First-principles data

SrIn2As2 (P6_3/mmc, No. 194)
functional: DFT-HSE06
theoretical lowest direct bandgap: 0.27 eV

ZrTiTa4O8N4 (P-1, No. 2)
functional: evGW0 from r²SCAN
minimum direct band gap (evGW0): 3.96 eV

(101) InAlP2 surface (I-42d, No. 122)
functional: r²SCAN+rVV10
surface energy per unit area: 1.21 J m⁻²

Ru3Sn4Sb3 (Im-3m)
functional: r²SCAN with spin-orbit coupling
Eg (r2SCAN+SOC): 0.00 eV

Li2BeCl4 (Pnma, No. 62)
functional: DFT-r2SCAN
net magnetic moment μ: 0.00 μB per atom

HgCd3Se4 (P-43m), temperature: 300
functional: Boltzmann equation in PBEsol
remark: without scattering by electrons
directionally averaged lattice thermal conductivity κl at 300 K from the phonon BTE with PBEsol force constants: 2.05 W/(m K)
lattice thermal conductivity along the least conductive direction at 300 K (BTE, PBEsol): 2.05 W/(m K)
max/min anisotropy ratio of κ_lat at 300 K from Boltzmann transport calculations using the PBEsol functional: 1.00

Ag2AuRhS4 (P2/m)
functional: DFT-HSE06
theoretical lowest direct bandgap: 1.60 eV
D_calc: 6.66 g/cm³

(10-12) KLiZn2As2 surface (P-3m1, No. 164)
functional: r²SCAN+rVV10
surface energy per unit area: 0.60 J m⁻²

Pb9Cu4Se9S2 (C2/m, No. 12)
functional: DFT-r2SCAN
D_calc: 7.67 g/cm³
energy above the convex hull of competing phases: 49 meV/atom
cohesive energy of the solid: 3.41 eV atom⁻¹

LiTe3 (Im-3m, No. 229)
functional: r²SCAN+rVV10
theoretical band gap: 0.00 eV

Zr3TiPt4 (P1, No. 1)
functional: DFT-PBEsol
D_calc: 12.72 g/cm³
energy above the convex hull of competing phases: 29 meV/atom
total DOS at the Fermi energy: 0.58 per eV per atom

InAl4N5 (Cmc2_1, No. 36)
functional: DD-r²SCANH with spin-orbit coupling
smallest vertical gap relative to the band gap Eg, both from DD-r2SCANH: 0.00 eV

TlNdS2 (R-3m, No. 166), carriers: electrons
functional: PBEsol, with HSE06's band energies
n-type density-of-states effective mass from HSE06 bands: 2.76 m_0
conduction-band valley factor: 3.9

CdZnNi2Pt2O8 (C222_1, No. 20)
functional: r²SCAN+U
E_f: -1.14 eV atom⁻¹

RuP (P-1, No. 2)
functional: DFT-r2SCAN
G: 103 GPa
tensile modulus: 268 GPa

Sr2CdTeO6 (P2_1/c, No. 14)
functional: r²SCAN's harmonic phonons, and in part a learned potential's expansion of a structure that it relaxed and DFT didn't
band gap shift due to zero-point motion, with phonons from r2SCAN: -479 meV
zero-point plus thermal band-gap renormalisation at 300 K (r²SCAN phonons): -643 meV
temperature coefficient of the band gap near 300 K: -0.950 meV/K

CePd6O8 (Immm, No. 71)
functional: DFT-r2SCAN
D_calc: 7.84 g/cm³
energy above the convex hull of competing phases: 63 meV/atom
cohesive energy of the solid: 4.57 eV atom⁻¹

LaFe3IrSb12 (R-3, No. 148)
functional: DD-r²SCANH with spin-orbit coupling
theoretical band gap: 0.80 eV

Hf2Te (C2/m)
functional: DFT-r2SCAN
G: 42 GPa
tensile modulus: 109 GPa

Nb3Sb2Te5 (I-43m, No. 217), no spin
functional: r²SCAN+rVV10
V/N: 23.9 Å³ per atom

Ni4Be5Si2 (P-3m1, No. 164)
functional: phonons alone in r²SCAN, at 300 K
electronic mean free path ℓ at T = 300 K calculated with r²SCAN: 14.2 nm

ZnAl2O4 (Fd-3m, No. 227), temperature: 300
functional: Boltzmann equation in PET-MAD, on a structure that the potential relaxed and DFT didn't
mean lattice thermal conductivity κL at 300 K (BTE, machine learning potential): 25.80 W/(m K)
BTE-calculated κ_latt in the direction of easiest heat flow at 300 K (ML interatomic potential): 25.80 W/(m K)
lowest principal lattice thermal conductivity (LTC) at 300 K from a phonon BTE calculation with a machine learning potential (MLP): 25.80 W/(m K)
anisotropy factor κ_lat(max)/κ_lat(min) at T = 300 K from the BTE with MLIP force constants: 1.00
average lattice thermal conductivity without isotope scattering at 300 K from the Boltzmann transport equation with a machine-learned interatomic potential: 26.58 W/(m K)
mean relative phonon linewidth at 300 K (BTE, machine-learning potential): 0.85 %
measured: thermal conductivity 27.3 W/(m K) (ceramic, 97.0% dense, xenon flash)

ScIr3B (Pm-3m, No. 221), gap: HSE06
functional: r²SCAN, with independent particles
thickness for OD 3 at 193 nm: 54 nm
film refractive index at 193 nm: 1.58
imaginary part of the film's refractive index at 193 nm: 2.00

MnOsAl3 (P4/mmm, No. 123)
functional: DFT-r2SCAN
E_f: -0.39 eV atom⁻¹

(100) rock-salt SnP surface (Fm-3m, No. 225)
functional: DFT-PBEsol
electron work function: 4.33 eV

(310) Te8S surface (C2, No. 5)
functional: DFT-r2SCAN
surface energy per unit area: 0.11 J m⁻²

Zr5Al2B8 (P-3m1, No. 164)
functional: DFT-r2SCAN
remark: the magnetic order is undecided
largest site-resolved magnetic moment: 0.07 μ_B
saturation magnetisation μ_0M_s: 0.04 T
absolute DOS spin polarization at EF: 11 %

Sc3TiN4 (Pm-3m), spin-orbit: if heavy
functional: DFT-r2SCAN
phonon-limited resistivity at 300 K along the most conductive direction (r2SCAN, with any spin-orbit correction): 27.38 micro-ohm cm
resistivity along the most resistive direction divided by that along the least resistive (r²SCAN, any spin-orbit correction included): 1.00
phonon-limited electrical resistivity at 77 K from the Ziman formula: 2.08 micro-ohm cm
phonon-limited TCR at 300 K (r2SCAN, including any SOC correction): 0.440 % per K
Drude momentum relaxation time of electrons at 300 K in r2SCAN, with any spin-orbit coupling correction included: 9.1 fs
ωp (r2SCAN + SOC correction, if any): 4.43 eV

Y3C2 (R-3m, No. 166), spin-orbit: if heavy
functional: DFT-r2SCAN
r2SCAN resistivity of a square wire of width 8 nm at 300 K, including any spin-orbit correction: 44.7 micro-ohm cm

CaNb2CN2 (P6_3/mmc, No. 194)
functional: PBEsol with the coupling to phonons
γ: 3.99 mJ/(mol K²)

CoTaO4 (P2_1/c, No. 14)
functional: r²SCAN+rVV10
remark: the magnetic order is undecided
net magnetic moment μ: 0.00 μB per atom

Na3F2 (R-3m, No. 166)
functional: DFT-r2SCAN
G: 11 GPa
tensile modulus: 30 GPa